| Crystal | Space group | Case | Functional | Remark | Result |
|---|---|---|---|---|---|
| dehydrated amorphous SiO$_{2}$ surface exposing strained silicon atoms and bearing 1.4 free OH groups per square nanometer | - | O atom (in C6H15O3Si; bonded to C and Si; accepting an H bond from O) of reacted Si(OEt)4 (split into C6H15O3Si (on O) and C2H5O (on Si)), coverage 0.69 per nm² | r2SCAN ΔSCF on r2SCAN+rVV10 geometries | not checked against measurements; one small patch, and a learned potential made the glass; the surface is metastable, as it has a lower form; other products may be lower | core-level O 1s binding-energy shift (relative to O bonded to C and Si in gaseous Si(OEt)4) 0.62 eV; initial-state part of the O 1s shift (relative to O bonded to C and Si in gaseous Si(OEt)4) 1.37 eV; final-state (screening) part of the O 1s shift (relative to O bonded to C and Si in gaseous Si(OEt)4) -0.75 eV |
| monoclinic HfO2 | P21/c | Pd on Hf's site, net spin 1 μB at charge -3 and 0 μB at charge -4 | HISS | it has rearranged away from the named sites; a lower electronic state was found; such values missed their lab check | vertical photoionization energy (electron release from charge -4) 2.91 eV |
| (2×2) oxygen-covered Ru(0001) surface (¼ ML in threefold hcp sites) | - | reaction BuSH → SBu* + H* (by S-H scission, on the surface's metal atoms; BuSH = butanethiol), 1.01 nm² cell | r2SCAN+rVV10 | not checked against measurements | reaction energy (from the separated reactants to the adsorbed products, with the surface annealed) -2.57 eV |
| amorphous Si$_{3}$N$_{4}$ with 4.3×10¹⁴ cm⁻² NH$_{2}$ and 4.3×10¹⁴ cm⁻² NH | - | reaction N-H* + HfCl4 → N-HfCl3* + HCl at a full inhibitor layer of CF3COOH (bound by CF3COOH + NH2* → C2O2F3* + NH3; 3.4 per nm²), 1.16 nm² cell, gas at 10 Pa | transition-state theory on HSE06-D3(BJ)//r2SCAN+rVV10 | not checked against measurements; from a constrained structure, not a true saddle; its edge-sharing tetrahedra may be unusually reactive; one patch of a glass that a learned potential made; the slab has a lower form; with estimated vibrations | Arrhenius activation energy of the reaction from the adsorbed state (250 °C) 1.42 eV; log10 of the rate constant of the reaction from the adsorbed state in s⁻¹ (250 °C) -0.6; log10 of the reverse rate constant in s⁻¹ (250 °C) 10.8; log10 of the reaction probability per collision (250 °C) -9.4 |
| amorphous In-Zn oxide (In:Zn = 1:2) | - | O atom (neighbours Zn at 2.00 Å (which has 4 O), Zn at 2.00 Å (4 O), Zn at 2.05 Å (4 O), In at 2.13 Å (3 O); 4.17 Å from the defect) at an O vacancy holding one H (charge 0; as H on metal; the missing O was bonded to 3 Zn; nearest metals Zn at 1.6 Å, Zn at 1.7 Å, Zn at 2.8 Å, Zn at 3.1 Å and In at 3.2 Å) | LAK on r2SCAN geometries | a learned potential made the glass; this form is never the stable one in HSE06 | net s spin on the atom (in its PAW sphere) 0.004 electrons; net p spin on the atom (in its PAW sphere) 0.067 electrons |
| single gas-phase pair of neutral In and Tl atoms | - | lowest electronic state found, classical scattering by the repulsive part of the potential, by centre-of-mass energy | scalar-relativistic LDA | not checked against measurements | momentum-transfer cross section (at 100 eV) 5.82 Å²; momentum-transfer cross section (at 300 eV) 3.86 Å²; momentum-transfer cross section (at 1000 eV) 2.22 Å²; momentum-transfer cross section (at 3000 eV) 1.25 Å² |
| gas-phase dissociation HNEtMe → CH2NHMe + CH3 | - | parent molecule: ethylmethylamine | B2GP-PLYP-D3(BJ)//ωB97X-D3(BJ) | not checked against measurements | bond dissociation energy at 0 K 3.34 eV |
| Si$_{3}$N$_{4}$/GaN stack with interfaces on the polar GaN faces | - | N atom (bonded to 1 H at 1.03 Å, 2 Si at 1.83 to 1.88 Å and 1 Ga at 1.99 Å; 3.0 Å from the defect's centre; 1.0 Å into the amorphous Si3N4 from the interface at the Ga face (0001) of GaN) at an N vacancy (charge -1; 3.7 Å into the amorphous Si3N4 from the interface at the Ga face (0001) of GaN) in a stack | HSE06 ΔSCF | atoms' shifts narrowly missed their lab check; one small model of the interface; includes a wider rearrangement of the stack; atoms move off their sites; includes this model's interface dipole | core-level N 1s binding-energy shift (relative to the mean line inside the GaN without the defect) 0.94 eV |
| otherwise hydrogen-terminated Si(001) 2x1 surface | - | reaction AsH2* + H* → AsH* + H2(g) (elimination from an adsorbed fragment; the group's H leaves with the other site's H) at neighbouring atoms of two dimers in one row (Si-AsH2 and Si-H), 2.36 nm² cell | HSE06-D3(BJ)//r2SCAN+rVV10 | not checked against measurements | reaction energy (to the separated products, at the best site found) 1.29 eV |
| magnesium at the coincidence-lattice interface of copper (111) with the tantalum-terminated (0001) face of WC-type TaN | - | most stable site, one solute atom per 0.66 nm², matched at 4:3 surface cells, rotated by 30°, TaN strained by -0.6% and -0.6% | r2SCAN meta-GGA | an idealized interface, with no sites tried inside the TaN | shortest Mg-Cu distance from the solute 2.54 Å; Bader charge of the Mg solute 1.59 e; Voronoi volume of the Mg solute 12.2 Å³ |
| Bi-doped Mo(110) with 0.25 ML Bi substituted in the surface layer | - | - | r2SCAN+rVV10 | the added element's arrangement is assumed | work function 4.2 eV |
| single gas-phase pair of neutral Cr and Zr atoms | - | lowest electronic state found, relative to the separate atoms | scalar-relativistic MP2 | not checked against measurements; less sure, as one determinant describes the pair poorly; far from CCSD(T), as second order isn't enough | interaction energy (1.6 Å apart) -7.087 eV |
| Hf(NEtMe)4 adsorbed on amorphous Al2O3 with 7.2 OH per nm² | - | coverage 0.45 per nm², intact | r2SCAN+rVV10 | not checked against measurements; one small patch, and a learned potential made the glass; the surface is metastable, as it has a lower form; at best metastable, as a reacted form is lower in r2SCAN+rVV10 | adsorption energy (negative if bound) -1.91 eV |
| clean (111) surface of iridium | - | surface Ir atom (bonded to 9 Ir, and to Cl of the adsorbate; level with the adsorbate-free surface's top heavy atom; one of 4 alike) beside the adsorbed product of the step TaCl5 → TaCl4* + Cl*, coverage 0.98 per nm² | r2SCAN+rVV10 | the product may have lower forms | shortest bond length Ir-Ir 2.63 Å; longest bond length Ir-Ir 2.78 Å; bond length Ir-Cl (to the adsorbate) 2.50 Å |
| aqueous-phase Si–O bond scission in the SiO$_{2}$ cluster model SiF$_{3}$-OSi(OH)$_{3}$ by HF in the presence of H$_{3}$PO$_{4}$ | - | 3 further explicit waters, etchant at 1 mol/L, its parts already together, associative path | PBE0-D3(BJ)/SMD//B3LYP-D4 | this method missed its lab check; in ωB97M-V/SMD it lies below a neighboring minimum, so is no barrier from that side | Gibbs energy of the third transition state relative to the separated reactants (H transfer, 25 °C) 15.5 kJ/mol; Gibbs energy of the fourth transition state relative to the separated reactants (H transfer, 25 °C) 32.0 kJ/mol |
| La$_{3}$Ni$_{2}$B$_{2}$N$_{3}$ | I4/mmm, #139 | r2SCAN structure | r2SCAN + Boltzmann transport with a constant mean free path | not checked against measurements | transverse orbital magnetoresistance Δρ/ρ (averaged over three axes, with field times mean free path at 100 T nm) 2.3 %; transverse orbital magnetoresistance Δρ/ρ (averaged over three axes, with field times mean free path at 1000 T nm) 61 %; longitudinal orbital magnetoresistance Δρ/ρ (averaged over three axes, with field times mean free path at 100 T nm) 0.92 %; longitudinal orbital magnetoresistance Δρ/ρ (averaged over three axes, with field times mean free path at 1000 T nm) 19 % |
| amorphous indium gallium zinc oxide with an atomic ratio of In:Ga:Zn = 3:1:1 | - | O atom (neighbours Ga at 1.89 Å (which has 5 O), In at 2.03 Å (4 O), In at 2.17 Å (5 O); 2.61 Å from the defect) at an O vacancy (charge +2; the missing O was bonded to 4 In; nearest metals In at 2.4 Å, Ga at 2.4 Å, In at 2.6 Å, In at 2.7 Å and In at 2.7 Å), 1 eV broadening, energy scale calibrated to ZnO's measured peak | r2SCAN with half a core hole | not checked against measurements; a learned potential made the glass; the structure isn't a minimum in HSE06 | peak cross-section of the O K-edge absorption (1st of 3 peaks) 1.08 Mb; peak cross-section of the O K-edge absorption (2nd of 3 peaks) 0.90 Mb; peak cross-section of the O K-edge absorption (3rd of 3 peaks) 0.45 Mb |
| Ge(OH)$_{2}$F-SiH$_{3}$ cluster model of SiGe at the second transition state of germanium–silicon bond scission by OH⁻ in aqueous medium | - | 3 further explicit waters, etchant at 1 mol/L, associative path; at this point: Ge-Si breaks and H transfer | B3LYP-D4/C-PCM | - | Ge-Si distance (bond to the leaving group) 3.495 Å; magnitude of the imaginary frequency 70 cm-1 |
| the reaction SiHI* → SiI* + H* on Ni/Si-terminated NiSi(111) | - | - | RPBE//rev-vdW-DF2 | the saddle has no imaginary mode on a rigid slab | activation barrier from the adsorbed reactant 0.45 eV |
| SiI$_{2}$CH$_{3}$ on the Si-terminated PtSi(011) surface (axes b < a < c) | - | - | RPBE//rev-vdW-DF2 | the same calculation in rev-vdW-DF2 missed its lab check | formation energy (against CH4(g), SiH4(g), HI(g) and H2(g)) -1.56 eV |
| La2O3 | P-3m1 | (0001) surface, A-type structure, 18.4 Å slab, relaxed in the 1×1 cell, cut between atomic planes 1.79 Å apart, with O outermost on both sides, for the O atom 2.13 Å below the outermost atom | r2SCAN meta-GGA | - | outward displacement from the bulk site -0.01 Å; lateral displacement from the bulk site 0.00 Å; Bader charge -1.43 e; shortest O-La distance 2.719 Å |
| gaseous Pt(C2H4)(CO)2⁺ | - | doublet, cation of: dicarbonyl(ethylene)platinum | ωB97X-D3(BJ) | - | shortest Pt-C distance (center to ligand) 1.968 Å; longest Pt-C distance (center to ligand) 2.271 Å; C-Pt-C angle 97 degrees; smallest C-Pt-C2H4 angle 104 degrees; largest C-Pt-C2H4 angle 159 degrees |
| LuCuSn | P6$_{3}$mc, #186 | r2SCAN structure | r2SCAN + Boltzmann transport with a constant mean free path | this method missed its lab check; the mean Hall coefficient's sign depends on the scattering that is assumed; the bands' parts of the mean Hall coefficient nearly cancel, so unequal scattering could change even its sign; so anisotropic that a polycrystal's value can lie far from the mean | ordinary weak-field Hall coefficient at 295 K (negative if electron-like) (field along a) -18.0 ×10⁻¹⁰ m³/C; ordinary weak-field Hall coefficient at 295 K (negative if electron-like) (field along c) -0.001 ×10⁻¹⁰ m³/C; ordinary weak-field Hall coefficient at 295 K (negative if electron-like) (averaged over directions) -12.0 ×10⁻¹⁰ m³/C |
| O vacancy in a-InGaZnO$_{4}$ | - | 168-atom sample no. 7 | HSE06 (relaxed in HSE06) | a learned potential made the glass; not checked against measurements; the RPA puts such levels lower in energy | transition level below conduction band (+2/0, between each charge's most stable site) -0.21 eV |
| Ge (Fd-3m) doped with 0.463 at.% substitutional Bi (2.0×10²⁰ cm⁻³) | - | periodic array of neutral dopants, at the undoped r2SCAN lattice, no spin-orbit coupling, conduction band edge taken at L | LAK on r2SCAN geometries | not checked against measurements | number of free electrons per dopant 1 |
| amorphous indium gallium zinc oxide with an atomic ratio of In:Ga:Zn = 5:1:3 | - | O atom (neighbours In at 2.13 Å (which has 6 O), In at 2.25 Å (5 O), In at 2.28 Å (6 O), In at 2.30 Å (6 O)), defect-free, quenched sample 2 | r2SCAN meta-GGA | not checked against measurements; a learned potential made the glass | initial-state O 1s binding-energy shift (relative to its element's mean in the defect-free film) -0.39 eV |
| ligand redistribution NbBr$_{5}$(g) + Zn(C$_{2}$H$_{5}$)$_{2}$(g) → Nb(C$_{2}$H$_{5}$)Br$_{4}$(g) + Zn(C$_{2}$H$_{5}$)Br(g) | - | - | ωB97X-D3(BJ) | - | reaction entropy at 298 K and 1 bar 2.0 J/(mol K); zero-point contribution to the reaction enthalpy 3.2 kJ/mol |
| V_O defect in the interface region of a-HfO$_{2}$ on a-Al$_{2}$O$_{3}$ | - | 0.1 Å into the amorphous Al2O3 from interface 1, total charge 0, reaction: the O vacancy + H2 → 2 H on its cations | HISS | one path at one site in one model; not checked against measurements | energy of the initial state relative to the neutral site alone and H2 in the gas -0.28 eV; energy of the final state relative to the neutral site alone and H2 in the gas -1.67 eV |
| h-BN-like AlN with 33.3% Sc substitution on the cation sublattice, layers constrained to be planar | - | clamped to the wurtzite phase's (0001) plane at -3% biaxial strain, one quasi-random Al32Sc16N48 cell | HSE06 on r2SCAN+rVV10 geometries | not checked against measurements | energy relative to the wurtzite film 462.4 meV per formula unit |
| fragmentation of an isolated HONO molecule into NO⁻ and OH upon electron attachment | - | parent molecule: nitrous acid | r2SCAN-D4//ωB97X-D3(BJ) | not checked against measurements | thermochemical threshold energy at 0 K 1.84 eV |
| CH$_{3}$NCH$_{2}$* on tetragonal MoSi$_{2}$(110) (Mo/Si termination) | - | - | rev-vdW-DF2 | this method missed its lab check on binding energies | harmonic free energy of adsorption at 10 Pa (200 °C) -0.76 eV; harmonic free energy of adsorption at 10 Pa (300 °C) -0.47 eV; harmonic free energy of adsorption at 10 Pa (400 °C) -0.19 eV |
| gaseous ZnHCl | - | name: chlorohydridozinc | ωB97M-V//ωB97X-D3(BJ) | - | Zn 4s share of the extra electron's orbital in the relaxed anion 41 %; H 1s share of the extra electron's orbital in the relaxed anion 21 %; Cl 3p share of the extra electron's orbital in the relaxed anion 7 %; share of the extra electron's orbital in the relaxed anion that lies outside the free atoms' occupied shells 29 %; root-mean-square radius of the extra electron's orbital in the relaxed anion 2.2 Å |